Simulation summary

DFT-HSE06 predicts that As₄GeMg₂Si [#82] has a calculated bandgap of 1.85 eV.